Simulation summary

La$_{2}$ZnSi$_{3}$ in P$\bar{6}$m2; r²SCAN; La 5d orbital occupancy per atom 2.4; La 5d-band center vs. E$_{F}$ (occupied states) -2.31 eV; La 4f orbital occupancy per atom 0.2; La 4f-band center vs. E$_{F}$ (occupied states) -1.83 eV; Zn 3d orbital occupancy per atom 9.9; Zn 3d-band center vs. E$_{F}$ (occupied states) -7.70 eV
Ca2InOsO6 in P21/c; r²SCAN; O 2p orbital occupancy per atom 5.1; occupied O 2p band center relative to the valence band maximum -3.54 eV
Ru$_{2}$ZnSb in Fm$\bar{3}$m; r²SCAN; Ru 4d orbital occupancy per atom 7.8; Ru 4d-band center vs. E$_{F}$ (occupied states) -2.17 eV; Zn 3d orbital occupancy per atom 10; Zn 3d-band center vs. E$_{F}$ (occupied states) -7.31 eV; Sb 5s orbital occupancy per atom 1.4; Sb 5s-band center vs. E$_{F}$ (occupied states) -10.86 eV
Y$_{2}$IrAl$_{4}$Ge$_{2}$ in I4/mmm; r²SCAN; Ge 4s orbital occupancy per atom 1.3; Ge 4s-band center vs. E$_{F}$ (occupied states) -8.88 eV; Ge 4p orbital occupancy per atom 3.1; Ge 4p-band center vs. E$_{F}$ (occupied states) -2.99 eV